Computed values

With PBEsol, we obtain for orthorhombic Al3BSb2As2 (Pmm2, No. 25) an atomic volume of 23 Å³ per atom.
With PBE, we obtain for monoclinic Hf3Zr3O2 (C2, No. 5) (-2% (001) biaxial strain) an atomic volume of 17 Å³ per atom.
Calculations on rhombohedral MgAl2S2Se2 (R-3m, No. 166) with PBE+D3(BJ) yield an atomic volume of 22 Å³ per atom.
Calculations on monoclinic Co2AlBi (P21, No. 4) (uniaxial [010] strain of -1%) with PET-MAD-S 1.6 (machine-learned potential) yield an atomic volume of 15 Å³ per atom.